Within ωB97M(2) with measured sublimation enthalpies, the reaction Ru(chd)(CO)3(g) → Ru(s) + C6H6(g) + 3 CO(g) + H2(g) (chd: 1,3-cyclohexadiene) (remark: the same calculation in ωB97M-V missed its lab check) is found to have a 298 K reaction enthalpy of 2.01 eV.
the reaction Mo(CH2CHCH2)Cp(CO)2(g) + 4 HCHO(g) → Mo(s) + 4 C2H2(g) + 6 CO(g) + 5 H2(g) was studied in ωB97M(2) with measured sublimation enthalpies (remark: the same calculation in ωB97M-V missed its lab check), where its 298 K reaction enthalpy equals 9.23 eV.
Within ωB97M-V with measured sublimation enthalpies, the reaction Rh(CH2CHCH2)(CO)2(g) + 1/2 NH3(g) → Rh(s) + 5/6 CH3CHCH2(g) + 1/2 HCN(g) + 2 CO(g) + 1/2 H2(g) (remark: this method missed its lab check) is found to have a 298 K reaction enthalpy of 0.49 eV.